First-principles data

Experimentally, unstrained SrRuO3 (orthorhombic, Pnma) has a density of 6.484 g/cm³. r²SCAN predicts that tetragonal perovskite SrRuO<sub>3</sub> in I4/mcm, #140 (+1% biaxial strain in the (110) plane) has a lattice constant a of 5.536 Å, a lattice constant c of 8.067 Å, a density of 6.360 g/cm³, a mean distance to the nearest neighbour of 2.109 Å, a shortest distance from Ru to its first shell of neighbours of 1.974 Å and a longest distance from Ru to its first shell of neighbours of 2.017 Å.